harmonic transition-state theory on optB88-vdW//rev-vdW-DF2 predicts that the surface reaction SiCl* + H* → HCl* + Si* on the Si-terminated NiSi2(111) surface (remark: the same calculation in rev-vdW-DF2 missed its lab check on barriers) has a log10(kf/s⁻¹) at 200 °C, per site at unit coverages of 0.9, a log10(kf/s⁻¹) at 300 °C, per site at unit coverages of 3.0, a log10(kf/s⁻¹) at 400 °C, per site at unit coverages of 4.5 and a log10 kb (s⁻¹ per site, unit coverages) at 300 °C of 9.2. harmonic transition-state theory on optB88-vdW//rev-vdW-DF2 gives the reaction cyclo[CCHCH(O)CHCHCH]* + O* → cyclo[CCCH(O)CHCHCH]* + OH* on Mo(110) (remark: the same calculation in rev-vdW-DF2 missed its lab check on barriers) a log10(kf/s⁻¹) at 200 °C, per site at unit coverages of -7.1, a log10(kf/s⁻¹) at 300 °C, per site at unit coverages of -3.6, a log10(kf/s⁻¹) at 400 °C, per site at unit coverages of -1.1 and a log10 kb (s⁻¹ per site, unit coverages) at 300 °C of 5.6. harmonic transition-state theory on r²SCAN+rVV10//rev-vdW-DF2 gives CH3NH2(ads) → CH2NH2(ads) + H(ads) on Ni-terminated δ-Ni2Si(100) (axes b < a < c) (remark: the same calculation in rev-vdW-DF2 missed its lab check on barriers) a decadic logarithm of the forward rate coefficient in s⁻¹ at 200 °C of 2.5, a decadic logarithm of the forward rate coefficient in s⁻¹ at 300 °C of 4.2, a decadic logarithm of the forward rate coefficient in s⁻¹ at 400 °C of 5.3, a log10 kb (s⁻¹ per site, unit coverages) at 300 °C of 8.5 and a log10 of the reactive uptake coefficient per gas-surface collision at T = 300 °C of 0.0. harmonic transition-state theory on RPBE//rev-vdW-DF2 gives the cleavage of NH* to H* + N* on Rh(111) with a preadsorbed F adlayer of areal density 13.9 nm⁻² (cell cross-section 1.01 nm^2) a decadic logarithm of the forward rate coefficient in s⁻¹ at 200 °C of -7.4, a decadic logarithm of the forward rate coefficient in s⁻¹ at 300 °C of -3.8 and a decadic logarithm of the forward rate coefficient in s⁻¹ at 400 °C of -1.2. harmonic transition-state theory on r²SCAN+rVV10//rev-vdW-DF2 gives CH3NHCH(ads) → CH3NHC(ads) + H(ads) on the Ru(0001) surface (remark: the same calculation in rev-vdW-DF2 missed its lab check on barriers) a decadic logarithm of the forward rate coefficient in s⁻¹ at 200 °C of 13.0, a decadic logarithm of the forward rate coefficient in s⁻¹ at 300 °C of 13.1, a decadic logarithm of the forward rate coefficient in s⁻¹ at 400 °C of 13.1 and a log10 kb (s⁻¹ per site, unit coverages) at 300 °C of 5.3. harmonic transition-state theory on RPBE//rev-vdW-DF2 predicts that BH2Cl(ads) → BH2(ads) + Cl(ads) on the Ir(111) surface (remark: the barrier may be far too high, as the path may not begin at the reactant's lowest pose; further bonds break past the saddle) has a decadic logarithm of the forward rate coefficient in s⁻¹ at 200 °C of 0.4, a decadic logarithm of the forward rate coefficient in s⁻¹ at 300 °C of 2.7, a decadic logarithm of the forward rate coefficient in s⁻¹ at 400 °C of 4.4, a log10 kb (s⁻¹ per site, unit coverages) at 300 °C of 2.5 and a log10 of the reactive uptake coefficient per gas-surface collision at T = 300 °C of -3.5. harmonic transition-state theory on optB88-vdW//rev-vdW-DF2 gives the step Al(CH3CH(CH2)CH3)Cl2* → AlCl2* + CH3CH(CH2)CH3* on the Al/Rh-terminated RhAl(110) surface (remark: the same calculation in rev-vdW-DF2 missed its lab check on barriers; an earlier saddle may be higher) a decadic logarithm of the forward rate coefficient in s⁻¹ at 200 °C of 8.6, a decadic logarithm of the forward rate coefficient in s⁻¹ at 300 °C of 9.3, a decadic logarithm of the forward rate coefficient in s⁻¹ at 400 °C of 9.8, a log10 kb (s⁻¹ per site, unit coverages) at 300 °C of 10.2 and a log10 of the reactive uptake coefficient per gas-surface collision at T = 300 °C of 0.0. harmonic transition-state theory on r²SCAN+rVV10//rev-vdW-DF2 gives the reaction TiCpCl2* + AlH(CH3)2Cl* → TiHCpCl2* + Al(CH3)2Cl* on Al-terminated Al3Ti(110) (remark: the same calculation in rev-vdW-DF2 missed its lab check on barriers; may include the slab's own magnetism; a much lower path may exist) a log10(kf/s⁻¹) at 200 °C, per site at unit coverages of -2.6, a log10(kf/s⁻¹) at 300 °C, per site at unit coverages of 0.1 and a log10(kf/s⁻¹) at 400 °C, per site at unit coverages of 2.0. harmonic transition-state theory on rev-vdW-DF2 predicts that the reaction Al(acac)I2* → AlI2* + acac* on Al/Co-terminated CoAl(110) (acac: acetylacetonate) (remark: this method missed its lab check on barriers; an adsorbate has partly split; the program warned about an electronic state; the barrier may be far too high, as the path may not begin at the reactant's lowest pose) has a decadic logarithm of the forward rate coefficient in s⁻¹ at 200 °C of -4.6, a decadic logarithm of the forward rate coefficient in s⁻¹ at 300 °C of -1.8 and a decadic logarithm of the forward rate coefficient in s⁻¹ at 400 °C of 0.1. harmonic transition-state theory on rev-vdW-DF2 predicts that the reaction Ir(cyclo[CCHCHCHCH])* → Ir* + cyclo[CCHCHCHCH]* on Si-terminated IrSi(011) (axes b < a < c) (remark: this method missed its lab check on barriers; the saddle has no imaginary mode on a rigid slab) has a decadic logarithm of the forward rate coefficient in s⁻¹ at 200 °C of -3.7, a decadic logarithm of the forward rate coefficient in s⁻¹ at 300 °C of -0.8, a decadic logarithm of the forward rate coefficient in s⁻¹ at 400 °C of 1.2 and a log10 kb (s⁻¹ per site, unit coverages) at 300 °C of 9.0. harmonic transition-state theory on RPBE//rev-vdW-DF2 gives the surface reaction SiCl2F* → SiClF* + Cl* on the Si-terminated PtSi(011) surface (axes b < a < c) a decadic logarithm of the forward rate coefficient in s⁻¹ at 200 °C of 6.0, a decadic logarithm of the forward rate coefficient in s⁻¹ at 300 °C of 7.2, a decadic logarithm of the forward rate coefficient in s⁻¹ at 400 °C of 8.0 and a log10 kb (s⁻¹ per site, unit coverages) at 300 °C of 5.5. harmonic transition-state theory on r²SCAN+rVV10//rev-vdW-DF2 predicts that the reaction TaCpN* → TaN* + (Cp)* on N-terminated ε-TaN(10-11) (remark: the same calculation in rev-vdW-DF2 missed its lab check on barriers) has a decadic logarithm of the forward rate coefficient in s⁻¹ at 200 °C of -14.2, a decadic logarithm of the forward rate coefficient in s⁻¹ at 300 °C of -9.7, a decadic logarithm of the forward rate coefficient in s⁻¹ at 400 °C of -6.5 and a log10 kb (s⁻¹ per site, unit coverages) at 300 °C of -3.5. harmonic transition-state theory on RPBE//rev-vdW-DF2 gives the reaction SiHCl3* → SiCl3* + H* on Si-terminated tetragonal MoSi2(112) precovered with 16.9 F per nm² (1.24 nm² cell) (remark: the surface itself rearranges; the layer rearranges into a higher form than its reference, and a lower one may exist; may include a further rebuilding of the surface; further bonds break past the saddle; the reactant is unbound in this method, so this means little) a decadic logarithm of the forward rate coefficient in s⁻¹ at 200 °C of -31.8, a decadic logarithm of the forward rate coefficient in s⁻¹ at 300 °C of -24.1 and a decadic logarithm of the forward rate coefficient in s⁻¹ at 400 °C of -18.7. harmonic transition-state theory on optB88-vdW//rev-vdW-DF2 predicts that H transfer from adsorbed C2H5 to the Ni/Si-terminated NiSi(010) surface (unit cell with b < a < c) to give CH3CH* and H* (remark: the same calculation in rev-vdW-DF2 missed its lab check on barriers) has a decadic logarithm of the forward rate coefficient in s⁻¹ at 200 °C of 0.7, a decadic logarithm of the forward rate coefficient in s⁻¹ at 300 °C of 2.9, a decadic logarithm of the forward rate coefficient in s⁻¹ at 400 °C of 4.4 and a log10 kb (s⁻¹ per site, unit coverages) at 300 °C of 2.1. harmonic transition-state theory on rev-vdW-DF2 predicts that the AlHCl* → AlCl* + H* step on the Al-terminated γ-TiAl(110) slab (remark: this method missed its lab check on barriers; no saddle was found on the path) has a decadic logarithm of the forward rate coefficient in s⁻¹ at 200 °C of 13.0, a decadic logarithm of the forward rate coefficient in s⁻¹ at 300 °C of 13.1, a decadic logarithm of the forward rate coefficient in s⁻¹ at 400 °C of 13.1 and a log10 kb (s⁻¹ per site, unit coverages) at 300 °C of 8.3. harmonic transition-state theory on optB88-vdW//rev-vdW-DF2 predicts that the dissociation of adsorbed SiCl3I into adsorbed SiCl2I and adsorbed Cl on the Si-terminated (021) surface of C49-TiSi2 (indexed with a < c < b) (remark: the same calculation in rev-vdW-DF2 missed its lab check on barriers) has a decadic logarithm of the forward rate coefficient in s⁻¹ at 200 °C of 6.5, a decadic logarithm of the forward rate coefficient in s⁻¹ at 300 °C of 7.6, a decadic logarithm of the forward rate coefficient in s⁻¹ at 400 °C of 8.3 and a log10 of the reactive uptake coefficient per gas-surface collision at T = 300 °C of -4.8. harmonic transition-state theory on rev-vdW-DF2 predicts that the reaction Ta((CH3)3CN)(N(CH3)2)3* → Ta(CH3C(CH2)(CH3)N)(N(CH3)2)3* + H* on Si-terminated TaSi2(10-12) (remark: this method missed its lab check on barriers) has a decadic logarithm of the forward rate coefficient in s⁻¹ at 200 °C of -1.6, a decadic logarithm of the forward rate coefficient in s⁻¹ at 300 °C of 0.7, a decadic logarithm of the forward rate coefficient in s⁻¹ at 400 °C of 2.4, a log10 kb (s⁻¹ per site, unit coverages) at 300 °C of -2.1 and a log10 of the reactive uptake coefficient per gas-surface collision at T = 300 °C of -2.4. harmonic transition-state theory on rev-vdW-DF2 gives the reaction Ru(CO)4* → Ru(CO)3* + CO* on Al-terminated RuAl(100) precovered with 3.7 C2H5 per nm² (cell cross-section 1.07 nm^2) (remark: this method missed its lab check on clean surfaces' barriers; it may split as it lands; the layer rearranges into a higher form than its reference, and a lower one may exist; may be too fast, as any rise to the separated fragments isn't counted) a decadic logarithm of the forward rate coefficient in s⁻¹ at 200 °C of 11.7, a decadic logarithm of the forward rate coefficient in s⁻¹ at 300 °C of 11.8 and a decadic logarithm of the forward rate coefficient in s⁻¹ at 400 °C of 11.9. harmonic transition-state theory on rev-vdW-DF2 gives the reaction BBB* → B2* + B* on Al/Ni-terminated NiAl(110) (remark: this method missed its lab check on barriers; the saddle has no imaginary mode on a rigid slab; the surface itself rearranges) a decadic logarithm of the forward rate coefficient in s⁻¹ at 200 °C of 0.9, a decadic logarithm of the forward rate coefficient in s⁻¹ at 300 °C of 2.9 and a decadic logarithm of the forward rate coefficient in s⁻¹ at 400 °C of 4.4. harmonic transition-state theory on r²SCAN+rVV10//rev-vdW-DF2 predicts that the reaction CH3N(C)CH2* + O* → CH3N(C)CH* + OH* on the Ni(111) surface (remark: the same calculation in rev-vdW-DF2 missed its lab check on barriers) has a log10(kf/s⁻¹) at 200 °C, per site at unit coverages of -0.7, a log10(kf/s⁻¹) at 300 °C, per site at unit coverages of 1.8, a log10(kf/s⁻¹) at 400 °C, per site at unit coverages of 3.6 and a log10 kb (s⁻¹ per site, unit coverages) at 300 °C of 2.0. harmonic transition-state theory on rev-vdW-DF2 gives the dissociation step *Ti(HF)NF3 → *TiNF3 + *HF on the (100) facet of TiN terminated by both N and Ti (remark: this method missed its lab check on barriers; freeing the products takes more than this barrier; a reactant or product has no intact minimum) a decadic logarithm of the forward rate coefficient in s⁻¹ at 200 °C of 8.8, a decadic logarithm of the forward rate coefficient in s⁻¹ at 300 °C of 9.6 and a decadic logarithm of the forward rate coefficient in s⁻¹ at 400 °C of 10.1. harmonic transition-state theory on RPBE//rev-vdW-DF2 gives the reaction Cu(iPr-amd)* → Cu(CH3CH(CH2)NC(CH3)NCH(CH3)CH3)* + H* on Al-terminated θ-CuAl2(001) precovered with 6.6 CH3 per nm² (1.83 nm² cell, iPr-amd: N,N'-diisopropylacetamidinate) (remark: the surface itself rearranges; the layer rearranges into a higher form than its reference, and a lower one may exist; may be too fast, as any rise to the separated fragments isn't counted) a decadic logarithm of the forward rate coefficient in s⁻¹ at 200 °C of -6.5, a decadic logarithm of the forward rate coefficient in s⁻¹ at 300 °C of -3.2, a decadic logarithm of the forward rate coefficient in s⁻¹ at 400 °C of -0.8 and a log10 of the reactive uptake coefficient at 300 °C, excluding site blocking by the layer of -23.0. harmonic transition-state theory on RPBE//rev-vdW-DF2 predicts that SiFI2(a) → SiI2(a) + F(a) on the (110) face of CsCl-prototype RuSi terminated by both Ru and Si has a decadic logarithm of the forward rate coefficient in s⁻¹ at 200 °C of 0.1, a decadic logarithm of the forward rate coefficient in s⁻¹ at 300 °C of 2.3, a decadic logarithm of the forward rate coefficient in s⁻¹ at 400 °C of 3.8 and a log10 kb (s⁻¹ per site, unit coverages) at 300 °C of 11.8.